DFT results

## gas-phase dissociative electron attachment e⁻ + Mo(iPrCp)H2 → MoH2 + iPrCp⁻
PBE0-D3(BJ)//ωB97X-D3(BJ) results
remark: not checked against measurements
thermodynamic energy threshold E_thr at 0 K: 1.72 eV

## gas-phase dissociative electron attachment e⁻ + ZnEt(NMe2) → Zn(NMe2) + C2H5⁻
CCSD(T)//ωB97X-D3(BJ) results
remark: not checked against measurements
thermodynamic energy threshold E_thr at 0 K: 3.33 eV

## the gas-phase dissociative electron attachment e⁻ + IrO2I2 → IrOI2 + O⁻
ωB97M-V//ωB97X-D3(BJ) results
remark: not checked against measurements
thermodynamic energy threshold E_thr at 0 K: 1.76 eV

## the gas-phase dissociative electron attachment e⁻ + TiCl2Br → TiClBr + Cl⁻
ωB97M-V//ωB97X-D3(BJ) results
remark: not checked against measurements
thermodynamic energy threshold E_thr at 0 K: 0.76 eV

## dissociative electron attachment to gas-phase WF4(NH2) yielding F⁻ and WF3(NH2)
ωB97M-V//ωB97X-D3(BJ) results
remark: not checked against measurements
thermodynamic energy threshold E_thr at 0 K: 1.92 eV

## dissociative electron ionisation of an isolated SnH2Br2 molecule into SnHBr2⁺, atomic hydrogen and 2 outgoing electrons
r²SCAN-D4//ωB97X-D3(BJ) results
remark: not checked against measurements
thermodynamic energy threshold E_thr at 0 K: 10.87 eV

## gas-phase dissociative ionization e⁻ + MoO(NMe2) → MoO⁺ + NMe2 + 2 e⁻
CCSD(T)//ωB97X-D3(BJ) results
remark: not checked against measurements; some of this molecule's thresholds have a large triples correction; a ground state's spin is unsure
thermodynamic energy threshold E_thr at 0 K: 11.15 eV

## gas-phase ion-pair formation e⁻ + AlMe2(Me-amd) → AlMe(Me-amd)⁺ + CH3⁻ + e⁻, Me-amd: N,N'-dimethylacetamidinato
B2GP-PLYP-D3(BJ)//ωB97X-D3(BJ) results
remark: not checked against measurements
thermodynamic energy threshold E_thr at 0 K: 8.49 eV

## the gas-phase dissociative electron attachment e⁻ + SiH3(NEtMe) → SiH2(NEtMe) + H⁻
PBE0-D3(BJ)//ωB97X-D3(BJ) results
remark: not checked against measurements
thermodynamic energy threshold E_thr at 0 K: 2.98 eV

## gas-phase ion-pair formation e⁻ + Si(iPr)3 → Si(iPr)2⁻ + iPr⁺ + e⁻
r²SCAN-D4//ωB97X-D3(BJ) results
remark: not checked against measurements
thermodynamic energy threshold E_thr at 0 K: 8.88 eV

## formation of the Mo(CO)⁺/Cl⁻ ion pair in electron collisions with free MoCl(CO) molecules
r²SCAN-D4//ωB97X-D3(BJ) results
remark: not checked against measurements
thermodynamic energy threshold E_thr at 0 K: 7.87 eV

## gas-phase dissociative electron attachment e⁻ + OSiMe3 → SiMe3 + O⁻, parent molecule: trimethylsiloxyl radical
r²SCAN-D4//ωB97X-D3(BJ) results
remark: not checked against measurements
thermodynamic energy threshold E_thr at 0 K: 3.51 eV

## dissociative electron attachment to gas-phase AlCl(PH3) yielding Cl⁻ and Al(PH3)
CCSD(T)//ωB97X-D3(BJ) results
remark: not checked against measurements
thermodynamic energy threshold E_thr at 0 K: 1.45 eV

## electron-induced cleavage of a free PH(OH) molecule into neutral PH, the OH⁺ fragment ion and 2 outgoing electrons
CCSD(T)//ωB97X-D3(BJ) results
remark: not checked against measurements
thermodynamic energy threshold E_thr at 0 K: 16.66 eV

## gas-phase ion-pair formation e⁻ + AlH(NEtMe2) → AlH⁻ + NEtMe2⁺ + e⁻
r²SCAN-D4//ωB97X-D3(BJ) results
remark: not checked against measurements
thermodynamic energy threshold E_thr at 0 K: 7.71 eV

## reaction CoH(CO)(g) + e⁻ → CoH⁻(g) + CO(g)
CCSD(T)//ωB97X-D3(BJ) results
remark: not checked against measurements; a ground state's spin is unsure
thermodynamic energy threshold E_thr at 0 K: 0.94 eV

## the gas-phase dissociative ionization e⁻ + Ph → C6H4⁺ (SMILES c1ccccc#1) + H + 2 e⁻, parent molecule: phenyl radical
B2GP-PLYP-D3(BJ)//ωB97X-D3(BJ) results
remark: not checked against measurements
thermodynamic energy threshold E_thr at 0 K: 13.00 eV

## dissociative electron attachment to gas-phase N2H4 yielding H⁻ and N2H3, parent molecule: hydrazine
CCSD(T)//ωB97X-D3(BJ) results
remark: not checked against measurements
thermodynamic energy threshold E_thr at 0 K: 2.74 eV

## gas-phase ion-pair formation e⁻ + AlMe2(nPr) → AlMe2⁺ + nPr⁻ + e⁻
B2GP-PLYP-D3(BJ)//ωB97X-D3(BJ) results
remark: not checked against measurements
thermodynamic energy threshold E_thr at 0 K: 9.49 eV

## gas-phase dissociative electron attachment e⁻ + InMe2Ph → InMePh + CH3⁻
PBE0-D3(BJ)//ωB97X-D3(BJ) results
remark: not checked against measurements
thermodynamic energy threshold E_thr at 0 K: 2.71 eV

## dissociative electron ionisation of an isolated CHFClI molecule into CHFI⁺, atomic chlorine and 2 outgoing electrons
r²SCAN-D4//ωB97X-D3(BJ) results
thermodynamic energy threshold E_thr at 0 K: 11.46 eV

## the gas-phase ion-pair formation e⁻ + SiHCl2I → SiHClI⁺ + Cl⁻ + e⁻
ωB97M-V//ωB97X-D3(BJ) results
remark: not checked against measurements
thermodynamic energy threshold E_thr at 0 K: 8.56 eV

## e + ZrCl(OH) → OH + ZrCl+ + 2e (dissociative ionization, gas phase)
ωB97M-V//ωB97X-D3(BJ) results
remark: not checked against measurements; a ground state's spin is unsure
thermodynamic energy threshold E_thr at 0 K: 12.19 eV

## gas-phase dissociative electron attachment e⁻ + Sb(iPr)Cl2 → Sb(iPr)Cl⁻ + Cl
PBE0-D3(BJ)//ωB97X-D3(BJ) results
remark: not checked against measurements
thermodynamic energy threshold E_thr at 0 K: 2.09 eV

## gas-phase ion-pair formation e⁻ + nPrCOOH → CH3CH2CH2CO⁺ + OH⁻ + e⁻, parent molecule: butyric acid
CCSD(T)//ωB97X-D3(BJ) results
remark: not checked against measurements
thermodynamic energy threshold E_thr at 0 K: 9.48 eV

## gas-phase ion-pair formation e⁻ + Si(O)Me2 → Si(O)Me⁻ + CH3⁺ + e⁻
B2GP-PLYP-D3(BJ)//ωB97X-D3(BJ) results
remark: not checked against measurements
thermodynamic energy threshold E_thr at 0 K: 11.52 eV

## dissociative electron ionisation of an isolated SbH2 molecule into SbH⁺, atomic hydrogen and 2 outgoing electrons
PBE0-D3(BJ)//ωB97X-D3(BJ) results
remark: not checked against measurements
thermodynamic energy threshold E_thr at 0 K: 11.27 eV

## gas-phase dissociative electron attachment e⁻ + SiMe3(NH2) → SiMe3⁻ + NH2
PBE0-D3(BJ)//ωB97X-D3(BJ) results
remark: not checked against measurements
thermodynamic energy threshold E_thr at 0 K: 3.72 eV

## the gas-phase dissociative ionization e⁻ + GeCl2(OH2) → GeCl2 + H2O⁺ + 2 e⁻
r²SCAN-D4//ωB97X-D3(BJ) results
remark: not checked against measurements
thermodynamic energy threshold E_thr at 0 K: 12.93 eV

## ZrCl(NH2)⁻ + Cl dissociation channel of electron attachment to an isolated ZrCl2(NH2) molecule
PBE0-D3(BJ)//ωB97X-D3(BJ) results
remark: not checked against measurements
thermodynamic energy threshold E_thr at 0 K: 4.56 eV

## the gas-phase dissociative electron attachment e⁻ + Ni(O)H → NiH + O⁻
B2GP-PLYP-D3(BJ)//ωB97X-D3(BJ) results
remark: not checked against measurements; a ground state's spin is unsure; spin-contaminated
thermodynamic energy threshold E_thr at 0 K: 1.75 eV

## the gas-phase dissociative ionization e⁻ + GeMe3(NCO) → GeMe2(NCO)⁺ + CH3 + 2 e⁻
r²SCAN-D4//ωB97X-D3(BJ) results
remark: not checked against measurements
thermodynamic energy threshold E_thr at 0 K: 10.03 eV